When a pair made of a substitutional Mg impurity at the Ga site and a substitutional Cl impurity at the O site (MgGa–ClO) in β-gallium(III) oxide (charge 0, on the Ga site with 6 O at 1.94 to 2.07 Å and the O site with 3 Ga at 1.84 to 1.94 Å, atom: Mg with 5 O at 1.96 to 2.14 Å and 1 Cl at 2.40 Å, part of the defect) is calculated with HSE06 ΔSCF on r2SCAN geometries (remark: such values missed their lab check, which had only other elements; the frozen core may make Mg's shifts 10 to 20% too large), the Mg 2p core-level shift with respect to Mg_Ga in the -1 charge state is 0.67 eV.
When Mg on Al's site next to Si on Al's site in rhombohedral LaAlO3 [R-3c] (charge 0, atom: Mg with 6 O at 1.99 to 2.06 Å, part of the defect) is calculated with HSE06 ΔSCF on r2SCAN geometries (remark: such values missed their lab check, which had only other elements; the frozen core may make Mg's shifts 10 to 20% too large), the Mg 2p core-level shift with respect to Mg_Al in the -1 charge state is 0.27 eV.
When a pair made of a substitutional W impurity at the In site and a substitutional Mg impurity at the In site (WIn–MgIn) in c-indium(III) oxide (charge +2, on the In site with 6 O at 2.18 Å and the In site with 6 O at 2.13 to 2.23 Å, atom: Mg with 6 O at 2.04 to 2.51 Å, part of the defect) is calculated with HSE06 ΔSCF on r2SCAN geometries (remark: such values missed their lab check, which had only other elements; the frozen core may make Mg's shifts 10 to 20% too large), the Mg 2p core-level shift with respect to Mg_In in the -1 charge state is 1.34 eV.
We ran r2SCAN ΔSCF on a pair made of a substitutional O impurity at the As site and a substitutional Mg impurity at the Ga site (OAs–MgGa) in ZB gallium arsenide (charge 0, atom: Mg with 1 O at 2.00 Å and 3 As at 2.60 to 2.64 Å, part of the defect) (remark: such values missed their lab check, which had only other elements; one k-point can split like atoms by about 0.3 eV; the frozen core may make Mg's shifts 10 to 20% too large) and found that its Mg 2p core-level shift with respect to Mg_Ga in the -1 charge state is 1.08 eV, its initial-state component of the Mg 2p XPS chemical shift, referenced to magnesium substituting for gallium in the -1 charge state is 0.83 eV and its core-hole screening contribution to the Mg 2p binding-energy shift with respect to substitutional Mg_Ga with charge -1 is 0.25 eV.